L12 Pt₃Pd | GGA-PBEsol | density of states within about 0.2 eV of the Fermi energy 1.795 states/eV per atom
CdI2-type PtSe₂ | r2SCAN+rVV10 (remark: doubtful: it relaxed to a cell whose proportions differ from the given one's by over 8%) | density of states within about 0.2 eV of the Fermi energy 0.108 states/eV per atom
Ti₂VGeSi₅ (#107), on the lattice of VW2GeSi5 | GGA-PBE | density of states within about 0.2 eV of the Fermi energy 0.652 states/eV per atom
GeSc₂S₂Te₂ (#160) | r²SCAN | density of states within about 0.2 eV of the Fermi energy 0.695 states/eV per atom
SnCdSe₂ (#99) | rVV10 | density of states within about 0.2 eV of the Fermi energy 0.195 states/eV per atom | mean Fermi velocity ⟨vF⟩ 4.587 10⁵ m/s
SnNbSe₄, sheet, on the lattice of NbSnS4 | RPBE | density of states within about 0.2 eV of the Fermi energy 0.446 states/eV per atom
Nb2Cu (P4/mmm), on the lattice of Ga2Cu | PW91 | density of states within about 0.2 eV of the Fermi energy 0.832 states/eV per atom | mean Fermi velocity ⟨vF⟩ 4.086 10⁵ m/s
WSiAs (P4/nmm) | GGA-PBEsol | density of states within about 0.2 eV of the Fermi energy 0.505 states/eV per atom | GH 84.85 GPa | polycrystalline Young's modulus (Hill) 220.9 GPa | elastic stiffness constant C11 241.8 GPa | elastic stiffness constant C12 164.1 GPa | elastic stiffness constant C13 137.8 GPa
Mo₂TiHfC₄ (#12), -1% uniaxial strain along [010] | r²SCAN | density of states within about 0.2 eV of the Fermi energy 0.292 states/eV per atom | strain-induced change in total energy 1.679 meV per atom | σ (uniaxial, tension positive) -5.219 GPa
PdPtSi₂ (#31), +1.6% uniaxial strain along [100] | GGA-PBEsol | density of states within about 0.2 eV of the Fermi energy 0.226 states/eV per atom | strain-induced change in total energy 1.440 meV per atom | σ (uniaxial, tension positive) 1.855 GPa
NbTiB₂ (#123), on the lattice of TiNbC2 | LDA (VWN)+SOC | density of states within about 0.2 eV of the Fermi energy 0.321 states/eV per atom | mean Fermi velocity ⟨vF⟩ 7.103 10⁵ m/s
HgSnSe₂ (#166) | GGA-PBEsol | density of states within about 0.2 eV of the Fermi energy 0.395 states/eV per atom | mean Fermi velocity ⟨vF⟩ 7.445 10⁵ m/s